With r²SCAN+rVV10, we obtain for Sr_Al in Al2SbAs in No. 115 (chemically ordered alloy) a distance from the Sr atom to its nearest neighbour, As (charge +1) of 2.96 Å, a displacement of the Sr atom from the lattice site (charge +1) of 0.72 Å, a distance from the Sr atom to its nearest neighbour, As (charge 0) of 2.87 Å, a displacement of the Sr atom from the lattice site (charge 0) of 0.99 Å, a distance from the Sr atom to its nearest neighbour, As (charge -1) of 2.88 Å and a displacement of the Sr atom from the lattice site (charge -1) of 0.71 Å.